crystal & space group & system & method & remark & result & measured \\
\hline
trigonal ordered Ga$_{0.625}$Al$_{0.375}$Te$_{0.125}$Se$_{0.875}$ & P3m1 & P at the Se position (PSe) (site 3 of 7), 1-in-21 replacement & r2SCAN+D3(BJ) & - & calculated largest energy gap near the Fermi level 0.930 eV; calculated energy of the lowest unoccupied state relative to the highest occupied state 0.000 eV & - \\
triclinic ZrSn$_3$SSe$_7$ & P1 & Te at the Se position (TeSe) (site 1 of 7), 1-in-14 replacement & r2SCAN+D3(BJ) & - & energy of substitution 0.7 eV & - \\
tetragonal cesium ruthenium arsenide CsRu$_2$As$_2$ & I4/mmm & - & SevenNet-0 (machine-learned potential) & - & V/N 25 Å³ per atom & - \\
Ag2ZnSiS4 & Pc & In substituting for Zn, 1 in 4 & PBE0-1/3 & - & calculated largest energy gap near the Fermi level 1.734 eV; calculated energy of the lowest unoccupied state relative to the highest occupied state 1.662 eV; net spin magnetization integrated over the cell 1 μB; max. atomic spin moment m$_s$ 0.251 μB & undoped Ag2ZnSiS4 (Pc): optical gap 3.28 eV \\
hexagonal scandium manganese aluminum silicide Sc$_3$MnAl$_3$Si$_2$ & P$\bar{6}$2m & (10$\bar{1}$0)-oriented surface, film thickness 17.1 Å & DFT (r2SCAN) & not the ground state & magnetization M 0.3 μ_B/atom & - \\
tetragonal ordered In$_{0.8}$Ga$_{0.2}$As$_{0.4}$Sb$_{0.6}$ & I$\bar{4}$m2 & (100)-oriented surface, film thickness 4.4 Å & AM05 & doubtful: it includes the strain energy of another functional's geometry & surface formation energy 0.4 J/m^2 & - \\
monoclinic Sc$_5$SiS$_5$ & C2/m & (100)-oriented surface, film thickness 16.5 Å & hybrid DFT (HSE06) & - & calculated bandgap 0.0 eV & - \\
monoclinic RuNi$_4$Al$_5$ intermetallic & C2/m & - & TM & doubtful: it includes the strain energy of another functional's geometry & enthalpy of formation -0.7 eV atom⁻¹ & - \\
trigonal zirconium titanium nitride Zr$_5$TiN$_6$ & P$\bar{3}$m1 & neutral Ti-on-Zr antisite (TiZr) (site 1 of 3), 36-atom host supercell & hybrid DFT (HSE06) & - & average DOS within approximately ±0.4 eV of the Fermi level 0.297 states/eV per atom & - \\
monoclinic lanthanum gallium antimonide La$_4$GaSb & C2/c & - & r2SCAN+SOC & - & V/N 32 Å³ per atom & - \\
monoclinic Ti$_3$Zr$_2$C$_2$N$_3$ & C2/m & (100)-oriented surface, film thickness 13.5 Å & DFT (r2SCAN) & - & workfunction 3.9 eV & - \\
PdPtSi2 & Pmn21 & - & DFT (r2SCAN) & - & K$_0$ 177 GPa & - \\
Zn4SeTe3 & P3m1 & Al substituting for Zn (site 2 of 4), 6.25% Al & DFT (r2SCAN) & - & a-axis lattice constant 4.272 Å; cell length c 13.87 Å; mean distance between the dopant and its 4 nearest neighbours 2.574 Å; atomic volume change ΔΩ/Ω$_0$ 1.047 % & - \\
CaAu4Ag2 & I4/mmm & (101) surface, 12.8 Å film & r2SCAN+SOC & - & workfunction 4.6 eV & - \\
Ni5SiAs & P4/mmm & - & hybrid DFT (HSE06) & - & average DOS within approximately ±0.4 eV of the Fermi level 0.385 states/eV per atom & - \\
W3Mo2S7Se3 & Cm & - & r2SCAN+D3(BJ) & - & V/N 19 Å³ per atom & - \\
tetragonal MgSc$_3$Ni$_2$ intermetallic & P4/mmm & Ca at the Mg position (CaMg), 11.1% Ca-doped & SCAN+rVV10 & - & average DOS within approximately ±0.4 eV of the Fermi level 0.703 states/eV per atom & - \\
TaTi5O12 & C2/m & neutral Ti vacancy (site 3 of 3), 36-atom cell, from the pure elements & MACE-MPA-0 (machine-learned potential) & - & E$_{form}$ 8.2 eV & - \\
tetragonal La$_5$SiTe$_4$ & I4/m & - & MACE-MPA-0 (machine-learned potential) & - & elastic constant C$_{44}$ 15.79 GPa; ν$_{VRH}$ 0.275; speed of sound (longitudinal, polycrystalline) 3.791 km/s; polycrystalline shear wave velocity 2.112 km/s; elastic-constant Debye temperature T$_D$ 217.3 K & - \\
monoclinic Ru$_2$Ir$_3$Co$_2$ intermetallic & C2/m & (100)-oriented surface, film thickness 13.0 Å & DFT (PBEsol) & - & average DOS within approximately ±0.2 eV of the Fermi level 1.278 states/eV per atom; electron spin polarization in an energy window around E$_F$ -8.98 %; max. atomic spin moment m$_s$ 1.653 μB & - \\
rhombohedral NiAgCu$_2$ intermetallic & R$\bar{3}$m & (11$\bar{2}$0)-oriented surface, film thickness 3.9 Å & DFT (PBEsol) & - & mean NN distance 2.438 Å; separation of the film's two opposite outermost atomic planes 2.945 Å; shortest interatomic distance 2.190 Å & - \\
cubic ZrRuRhGa intermetallic & F$\bar{4}$3m & - & rev-vdW-DF2 & - & average DOS within approximately ±0.2 eV of the Fermi level 0.104 states/eV per atom & - \\
orthorhombic titanium niobium silicide Ti$_2$NbSi$_6$ & C222 & (001)-oriented surface, film thickness 13.1 Å & DFT (r2SCAN) & - & workfunction 3.8 eV & - \\
monoclinic barium palladium oxide BaPdO$_3$ & C2/m & (110)-oriented surface, film thickness 9.7 Å & HISS+SOC & - & calculated bandgap 4.1 eV & - \\